EuRu2Si2 (I4/mmm); HSE12; mean atomic volume: 18 Å3/atom